2H-MoS₂, point defect Si_{S} by DD-RSH-CAM (remark: not converged with the cell's size) → classical barrier to nonradiative capture (electron capture at charge 0) 1.89 eV